DFT results

- La4Ag2InAl (R-3m, #166): r²SCAN silver electric field gradient (Vzz) -0.18 ×10²¹ V/m², η of the EFG at Ag 0.00, indium electric field gradient (Vzz) 0.25 ×10²¹ V/m², η of the EFG at In 0.00, abs(CQ) for In 4.65 MHz, highest ν_NQR(In) 0.776 MHz
- Y2CdGe2 (P4/mbm, #127): r²SCAN (remark: metallic, and in good metals electrons carry most of the heat) B/G ratio 1.54, longitudinal sound velocity vL 4.82 km s⁻¹, shear-wave speed cs 2.84 km s⁻¹, Debye velocity 3.15 km s⁻¹, Debye temperature TD 333 K, minimal lattice thermal conductivity (k_min) 0.74 W m⁻¹ K⁻¹
- KNa2POS3 (Cm, #8): r²SCAN formation energy -1.42 eV atom⁻¹
- C15H13BrN2O (P21, #4): r2SCAN+rVV10 oxygen electric field gradient (Vzz) -13.7 ×10²¹ V/m², η of the EFG at O 0.41, abs(CQ) for O 8.48 MHz, highest ν_NQR(O) 2.47 MHz, bromine electric field gradient (Vzz) 72.4 ×10²¹ V/m², η of the EFG at Br 0.11
- TbCuW2O8 (P-1, #2): r²SCAN bulk modulus B 123 GPa
- Cu4O(PO4)2 (P-1): r²SCAN stiffness coefficient c44 26.0 GPa, stiffness coefficient c55 72.3 GPa, stiffness coefficient c66 29.3 GPa, stiffness coefficient c14 -6.1 GPa, stiffness coefficient c15 -12.7 GPa, stiffness coefficient c16 -10.8 GPa
- KSe3 (C2, #5): r2SCAN+rVV10 convex hull distance ΔE_hull 67 meV per atom, E_coh 2.80 eV atom⁻¹, theoretical density 3.77 g/cc
- C2H6N4S (C2/c): r²SCAN r²SCAN bandgap excluding SOC 3.41 eV
- LiUIBr4 (C2/m, #12): r2SCAN+U minimum Li–Br interatomic distance 2.51 angstrom, minimum U–Br interatomic distance 2.75 angstrom, minimum U–I interatomic distance 3.11 angstrom
- MnPd6In3 (P21/m, #11): r²SCAN cell volume per atom 16.4 Å³ per atom
- CsPbScI6 (P312): r2SCAN+rVV10 VB1–VB2 splitting 0.26 eV
- NbAuZn (P4/nmm, #129): r²SCAN N(EF) with SOC 0.36 per eV per atom